{"compound": "the gas-phase abstraction SiH2I2 + GeH3 → SiH2I + GeH3I", "method": "r²SCAN-D4//ωB97X-D3(BJ)", "ΔrH(298 K) [kJ mol⁻¹]": 13.2}